First-principles data

| Compound | Case | Functional | Remark | Closest approach of the projectile to any C atom [Å] | Closest approach of the projectile to any H atom [Å] | Closest approach of the projectile to any O atom [Å] | Closest approach of the projectile to any Si atom [Å] |
|---|---|---|---|---|---|---|---|
| trimethylsilylated amorphous SiO2 (2.1 OSiMe3 and 2.1 OH per nm²) | one impact of a neutral 50 eV Ar atom, normal-incidence trajectory, lateral offset 1.65 Å from H (1.5 Å above top) and 0.92 Å from O (1.2 Å below top), T = 0 K | r²SCAN molecular dynamics | one trajectory, not a mean; a learned potential made the glass | 2.57 | 1.79 | 1.58 | 1.98 |